Calculated properties

When [MoO2(C2O4)(OH)(H2O)]− in water (distorted octahedral, singlet, ligand bound by 2 carboxyl O; ligand, in any protonation state: oxalate) is calculated with B3LYP-D4/C-PCM with no outer waters, the O–H bond length for the most positively charged H is 0.971 Å, the ZPVE is 184.2 kJ/mol and the coordination number of molybdenum is 6.

When the gas-phase dissociative ionization e⁻ + Rh(Me-amd)(CO)2 → Rh(CO)2 + Me-amd⁺ (rearranged) + 2 e⁻ (Me-amd: N,N'-dimethylacetamidinato) is calculated with ωB97M-V//ωB97X-D3(BJ) (remark: not checked against measurements), the thermodynamic energy threshold E_thr at 0 K is 11.98 eV.

When a slab model of the orthorhombic Pca21 Hf0.5Zr0.5O2 (100) surface (free-standing, 6 cation layers) (polar axis c, Hf and Zr in alternate planes, 1×2 cell, bare, doped with 2 Y for Hf and 1 O vacancy per 51 Å² cell, dopants in the second cation layer at the face with the lower vacuum level before doping) is calculated with PBEsol on r2SCAN+rVV10 geometries (remark: not checked against measurements; the doped film is only metastable), the E_sol vs. Y2O3 (bixbyite, consumed) and HfO2 (monoclinic, released) is 0.449 eV per Y and the change with doping in E_vac(high) − E_vac(low), with high and low denoting the faces as ranked before doping is 0.36 eV.

We ran transition-state theory with Eckart tunneling on PW6B95-D3(BJ)//ωB97X-D3(BJ) on the gas-phase reaction Hf(CH3O)3Cp + Si(NH2)4 → Hf(CH3O)2(NH2)Cp + Si(NH2)3(OCH3) (second reactant: a molecular model of an amino group; surface modeled: silicon nitride) (remark: not checked against measurements; another of the model's groups binds in the highest saddle, which may lie too low; overstated, as the saddle lies below the reactants) and found that its log₁₀ of the rate coefficient in cm³ molecule⁻¹ s⁻¹ at 100 °C in the high-pressure limit is -15.8, its log₁₀ of the rate coefficient in cm³ molecule⁻¹ s⁻¹ at 200 °C in the high-pressure limit is -16.1, its log₁₀ of the rate coefficient in cm³ molecule⁻¹ s⁻¹ at 300 °C in the high-pressure limit is -16.2 and its log₁₀ of the rate coefficient in cm³ molecule⁻¹ s⁻¹ at 400 °C in the high-pressure limit is -16.2.

We ran r2SCAN+rVV10 on initially bare a-InGaZnO4 with 12.0 HBr adsorbed per nm² (cell area 1.16 nm²) (remark: a rebuilt layer, which a real surface needn't reach; one patch of a glass that a learned potential made) and found that its valence band maximum of the slab's upper half relative to vacuum is -7.37 eV and its LUMO level of the upper half of the slab relative to vacuum is -4.97 eV.

We ran r2SCAN+rVV10 on a freestanding ZrO2 membrane with (211) faces and 5 cation layers, derived from the antipolar orthorhombic Pbca polymorph (10.1 × 5.3 × 5.1 Å cell setting, bare surfaces, lateral lattice parameters relaxed, areas from the unrelaxed slab) (remark: not checked against measurements) and found that its surface energy (mean of both faces) is 1.44 J m-2, its excess energy over the monoclinic bulk crystal (space group P21/c) is 430.2 meV per cation, its energy of the parent bulk crystal relative to the bulk monoclinic (P21/c) phase is 21.0 meV per cation and its abs(E_vac(top face) − E_vac(bottom face)) is 0.00 eV.

When the reaction Hf-O-H* + SiCl4 → Hf-O-SiCl3* + HCl (next cycle's ligand exchange; following O-H* + HfCl4 → O-HfCl3* + HCl and then O-HfCl3* + H2O → O-HfCl2(OH)* + HCl and then O-HfCl2(OH)* + H2O → O-HfCl(OH)2* + HCl and then O-HfCl(OH)2* + H2O → O-Hf(OH)3* + HCl; the grafted Hf is bonded to one O and one OH of the surface) on α-cristobalite SiO2(101) with 4.9 single silanols per nm² (1.63 nm² cell) is calculated with r2SCAN+rVV10, the zero-point correction to the activation barrier (from an intermediate) is -0.12 eV, the ZPE correction to the transition state energy, referenced to the separated reactants is 0.03 eV, the ΔE_ZPE of adsorption, prior to reaction is 0.06 eV and the zero-point energy correction to the reaction energy from the separated reactants to the separated products is -0.10 eV.

We ran ωB97M-V/SMD//B3LYP-D4 on the aqueous cleavage of the Si-N bond of Si(NH2)3-NH2 (a cluster model of silicon nitride) by two HF (3 further explicit waters, etchant at 1 mol/L, its parts already together, associative path) (remark: this method missed its lab check; ωB97M-V's Si-N barriers are far below those from measured etch rates) and found that its gas-phase electronic energy term in the Gibbs free energy barrier ΔG‡ at 25 °C is 36.9 kJ/mol, its implicit solvation term in ΔG‡ (25 °C) is 20.9 kJ/mol, its zero-point vibrational energy (ZPVE) contribution to the Gibbs energy of activation at 25 °C is -14.5 kJ/mol, its finite-temperature enthalpy correction to the Gibbs free energy barrier (without ZPVE) at 25 °C is 2.7 kJ/mol and its activation entropy term −TΔS‡ at 25 °C is -5.7 kJ/mol.

When RbAg5Se3 [No. 125] (structure optimized with r2SCAN) is calculated with r2SCAN + spin-orbit coupling + Boltzmann transport with a constant mean free path (remark: the same calculation in r2SCAN missed its lab check; its Fermi surface is small, so slight doping could change this greatly; so anisotropic that a polycrystal's value can lie far from the mean), the apparent carrier density 1/(e·abs(⟨RH⟩)) at 295 K is 0.0440 ×10²² cm⁻³ and the Hall mobility per nanometre of carrier mean free path (T = 295 K) is 2.77 cm²/(V s).

When fluorine substituting for oxygen in amorphous indium gallium zinc oxide (In:Ga:Zn = 3:1:1) (in place of an O atom that had three In neighbors at 2.06, 2.06 and 2.17 Å, Fermi level at the bottom of the conduction band, with 1/2 F2 and 1/2 O2 as references) is calculated with r²SCAN (remark: a learned potential made the glass; not checked against measurements; one site in one model; in a larger cell the conduction band may take its electrons), the defect formation energy E^f[X^q] for q = -1 is -0.29 eV.

When Ir(acac)3 adsorbed on Ir(111) (acac: acetylacetonate) is calculated with RPBE//rev-vdW-DF2 (remark: the same calculation in rev-vdW-DF2 missed its lab check), the E_ads (negative if bound) is 1.53 eV and the formation energy taking Ir(s), CH4(g), H2O(g) and H2(g) as the reference states is 21.74 eV.

When a C atom (in C5H9N2, which has no bond to the surface; bonded to H, C and N; one of 2 alike) of reacted 1,3-dimethylimidazol-2-ylidene (turned into C5H9N2 (with H from the slab, with no bond to the surface)) on H_fcc/Ru(0001) at θ_H = 1 (coverage = 0.99/nm2) is calculated with r2SCAN ΔSCF on r2SCAN+rVV10 geometries (remark: its lab check passed, but had no case like this; other products may be lower; the hole is probably overscreened in this small cell; a charge-transfer final state, so the main line may lie higher), the binding energy of the C 1s photoemission line (zero at the Fermi level, calibrated using one measured line) is 286.51 eV.

We ran r²SCAN on a silicon–vacancy defect pair (Si_{Ga}–Va_{P}) in zinc-blende GaP [No. 216] (most stable geometry for each charge state) (remark: the pair may not be bound; not checked against measurements) and found that its (2+/0) charge transition level above the VBM is 0.57 eV, its ∂(ε(+2/0) − E_VBM)/∂P is -50 meV/GPa and its shift per unit pressure of the (+2/0) trap depth measured from the conduction band edge, EC − ET is 31 meV/GPa.

We ran LAK on r2SCAN geometries on an In atom (bonded to 6 O; 3.36 Å from the defect) at an O vacancy holding one H (charge +1; as H on metal; the missing O was bonded to 1 In and 2 Ga; nearest metals Ga at 2.1 Å, In at 2.3 Å, Ga at 2.7 Å, Ga at 3.3 Å and In at 3.5 Å) in amorphous indium-gallium oxide (3:1 In:Ga) (remark: such values missed their lab check, which had only other elements; a learned potential made the glass) and found that its ¹¹⁵In quadrupole coupling C_Q (eQV_zz/h) is 177 MHz.

When the gas-phase dissociative ionization e⁻ + HfEt(NMe2)2 → HfEt(NMe2) + NMe2⁺ + 2 e⁻ is calculated with r2SCAN-D4//ωB97X-D3(BJ) (remark: not checked against measurements; the spin-orbit correction may lower a closed shell slightly too much; a ground state's spin is unsure; the ion is taken intact, though it has a lower isomer), the thermodynamic energy threshold E_thr at 0 K is 12.53 eV.

We ran r2SCAN+rVV10 on antipolar orthorhombic Pbca ZrO2 with cation fractions of 3.12% scandium and 3.12% niobium (σ = 0, single SQS configuration, Zr30ScNbO64) (remark: not checked against measurements) and found that its total energy difference with respect to the polar Pca2_1 polymorph is -13.6 meV per formula unit.

We ran a collision-limit estimate on r2SCAN-D4//PBE0-D3(BJ) on the gas-phase reaction HfBr(NMe2)3 → HfBr(NMe2)2 + NMe2 (remark: not checked against measurements) and found that its log10 of the upper limit to the high-pressure-limit rate constant (s⁻¹) at 200 °C is -21.1, its log10 of the upper limit to the high-pressure-limit rate constant (s⁻¹) at 300 °C is -13.9 and its log10 of the upper limit to the high-pressure-limit rate constant (s⁻¹) at 400 °C is -8.8.

We ran ωB97M-V//ωB97X-D3(BJ) on the gas-phase dissociation SnCl2(OMe2) → SnCl(OMe2) + Cl (remark: not checked against measurements) and found that its bond cleavage energy at 0 K is 4.13 eV.

We ran CCSD(T)//ωB97X-D3(BJ) on the gas-phase dissociative electron attachment e⁻ + SbMe → Sb⁻ + CH3 (remark: not checked against measurements) and found that its thermodynamic energy threshold E_thr at 0 K is 0.99 eV.

We ran RPBE-D3//r2SCAN+rVV10 on MeOH adsorbed on hydroxylated anatase TiO2(001), with 4.7 terminal OH per nm² (coverage 0.78 per nm², intact) (remark: not checked against measurements; the real surface's reconstruction is left out) and found that its adsorption energy E_ads (negative = exothermic) is -0.76 eV.

We ran r2SCAN+rVV10 on a free-standing (011) film of 5 cation layers cut from polar orthorhombic (Pca21) Hf0.5Zr0.5O2 (polar axis c, Hf and Zr in alternate planes, bare) (remark: the same calculation in HSE06 missed its lab check; it may have no barrier to the lower form; only metastable; the k-mesh can miss a band edge) and found that its ionization energy from the bulk VBM at the positive polar surface is 5.61 eV and its ionization energy from the bulk VBM at the negative polar surface is 7.03 eV.

When a neutral Ca atom interacting with a neutral Zn atom in vacuum (collision: head-on, energy: CM frame, electronic state: lowest found) is calculated with scalar-relativistic r2SCAN (remark: not checked against measurements), the minimum approach distance at an energy of 1000 eV is 0.517 Å and the minimum approach distance at an energy of 3000 eV is 0.3481 Å.

When an F atom (bonded to W) of intact adsorbed WF6 on hydroxylated α-Al2O3(0001), with 15.3 bridging OH per nm² (coverage 0.73 per nm²) is calculated with r2SCAN+rVV10 (remark: a bond of the surface opens), the F-W bond distance is 1.84 Å and the height h above the top non-H atom of the adsorbate-free slab is 4.3 Å.

When HfO2:Ni (9.38 cat%) in the monoclinic P21/c phase with compensating V_O on 4.69% of sites (σ = 0, single SQS configuration, Hf29Ni3O61) is calculated with r2SCAN+rVV10 (remark: not checked against measurements; an electronic state is unsure), the arithmetic mean of the Voigt and Reuss bulk moduli is 201 GPa and the G_VRH is 91 GPa.

When wurtzite AlN with 8.33% Mg and 8.33% Zr on the cation sublattice (fully relaxed, single Al40Mg4Zr4N48 SQS, single domain) is calculated with PBEsol (remark: not checked against measurements), the elastic constant C11 is 329 GPa, the elastic constant C12 is 138 GPa, the elastic constant C13 is 115 GPa, the elastic constant C33 is 277 GPa and the elastic constant C44 is 98 GPa.

When the coincidence interface of IrAl(110) with O-terminated α-quartz SiO2(0001) (domain-matched at 10:6 surface unit cells, 0° twist, SiO2 carrying strains of 1.4% and -0.6%) is calculated with PBEsol (remark: the same calculation in r2SCAN missed its lab check; an idealized interface; a lower structure may exist; the partner has distorted; the bare oxygen-rich face may have a lower form), the adhesion work is 4.95 J m-2 and the interfacial work of separation, each face keeping its own interfacial atoms is 6.03 J m-2.

We ran r2SCAN+rVV10 on wurtzite GaN with 25% Zn and 12.5% Nb on the cation sublattice (no applied stress, one quasirandom Ga30Zn12Nb6N48 supercell, lowest-energy route found for polarity inversion of 48 f.u., path unconstrained) (remark: not checked against measurements) and found that its energy barrier for polarization reversal is 86.8 meV per formula unit.

When the dissociation of adsorbed C2H4 into adsorbed CH2CH and H on Cu(111) is calculated with harmonic transition-state theory on RPBE//rev-vdW-DF2, the log10 of the reverse reaction rate per site in s⁻¹ at unit coverages and 300 °C is 7.0 and the log10 γ at 300 °C, γ = reaction probability per gas-surface collision is -17.6.

We ran r²SCAN on an O atom (bonded to 3 Ga; 3.97 Å from the defect) at interstitial H (charge +1; as a hydroxyl; nearest metals Ga at 2.5 Å, Ga at 2.5 Å, Ga at 2.7 Å, Ga at 2.8 Å and Ga at 3.1 Å) in amorphous indium-gallium oxide (1:5 In:Ga) (remark: not checked against measurements; a learned potential made the glass; without the cell's charged background, about 0.2 eV higher per unit of positive charge; with the core hole its sign may differ) and found that its initial-state ΔBE(O 1s) vs. the O mean in the defect-free film is 0.53 eV and its defect-induced initial-state shift in the O 1s binding energy of the same atom is 0.34 eV.

When the aqueous cleavage of the Sn-O bond of Sn(OH)3-OSn(OH)3 (a cluster model of SnO2) by oxalic acid (3 additional explicit water molecules, 1 M etchant, alternative to the lowest pathway found, incoming group binds to the metal first) is calculated with LC-ωPBE-D3(BJ)/SMD//B3LYP-D4 (remark: this method missed its lab check; rough, as a constrained structure stands in for a saddle; the metal has fewer neighbors than in many solids, so may react far more easily than its film; the metal may hold too few waters; ωB97M-V's barriers on metals are below measured ones; forms with a further bridge, which can be much lower, were left out), the ΔG‡ at 25 °C (maximum rise in G from the reactants or any prior minimum) is 60.0 kJ/mol.

We ran HSE06 on r2SCAN+rVV10 geometries on a bilayer of MoSSe (Se-Mo-S from the bottom) on MoSSe (S-Mo-Se from the bottom) in AbA BaB stacking (sites labeled bottom to top, uppercase for anions and lowercase for cations) (remark: not checked against measurements) and found that its VBM at Γ relative to the vacuum level above is -6.290 eV, its contribution of layer 1 from the bottom to the valence band maximum is 50 %, its contribution of layer 2 from the bottom to the valence band maximum is 50 %, its conduction band edge at a fraction 0.55 of the path from Γ to K with respect to the vacuum level above the slab is -4.431 eV, its projected weight of the lowest-energy conduction band state on layer 1 from the bottom is 50 % and its projected weight of the lowest-energy conduction band state on layer 2 from the bottom is 50 %.

We ran r²SCAN on amorphous SiO2 (densified) containing one interstitial Cu atom (charge state 0, averaged over cells) (remark: the glass is a bond-switching model) and found that its Bader net charge qB of Cu at the top of the migration barrier is 0.27 e, its net spin moment at the migration saddle point is 1 μ_B, its NN distance of Cu (migration transition state, TS) is 2.09 Å and its network deformation energy of the glass in the activated state of the diffusion hop is 0.47 eV.